Simulation summary

Task: estimate the DFT-PBEsol result for Rh4Ni [I4/m].
Answer: bulk modulus 282 GPa

Task: estimate the DFT-PBEsol result for ScZr4Ru5 [P4/mmm, #123].
Answer: bulk modulus 189 GPa

Q: What does DFT-PBEsol give for SrPtTe [Cmcm, #63]?
A: The bulk modulus is 68 GPa.

Q: What does DFT-PBEsol give for ScSeS [P-1, #2]?
A: The bulk modulus is 60 GPa.

Q: What does HISS give for TaIrCo [P63/mmc]?
A: The bulk modulus is 333 GPa.

Task: estimate the DFT-r2SCAN result for PdAu5InSb [Amm2, #38].
Answer: bulk modulus 118 GPa

Q: What does DFT-PBEsol give for V2Fe3Si [P63/mmc]?
A: The bulk modulus is 231 GPa.

Q: What does MACE-MPA-0 (machine-learned potential) give for PdNiAuIn2 [P3m1, #156]?
A: The bulk modulus is 100 GPa.

Task: estimate the MACE-MPA-0 (machine-learned potential) result for Ti2TaRh3 [P4/mmm].
Answer: bulk modulus 207 GPa

Q: What does DFT-PBEsol give for ScPt2In [P4/mmm]?
A: The bulk modulus is 159 GPa.

Q: What does DFT-PBEsol give for AgCu9 [Pmmm]?
A: The bulk modulus is 161 GPa.

Q: What does DFT-PBEsol give for ZnCdSn2O6 [R3]?
A: The bulk modulus is 174 GPa.